Computed values

| Crystal | Case | Functional | Remark | Shortest In-In interatomic distance in the supercell during the trajectory [angstrom] | In–O distance of closest approach in the simulation cell [angstrom] | In–Zn distance of closest approach in the simulation cell [angstrom] | Shortest O-O interatomic distance in the supercell during the trajectory [angstrom] | O–Zn distance of closest approach in the simulation cell [angstrom] | Shortest Zn-Zn interatomic distance in the supercell during the trajectory [angstrom] |
|---|---|---|---|---|---|---|---|---|---|
| InGaZnO₄ | PKA on the O sublattice, layered Ga/Zn-ordered phase, axes b < a < c, first shell 2 Ga and 2 Zn, N = 182, 0 K, initial velocity along [0.54 1 0.46], 52° from the nearest neighbour bond, In atom 4.6 Å along the track at 1.1 Å impact parameter, one trajectory, recoil energy 14.3 eV | r²SCAN molecular dynamics | may be off, as a trajectory didn't conserve energy well | 3.12 | 1.80 | 3.33 | 1.36 | 1.73 | 2.63 |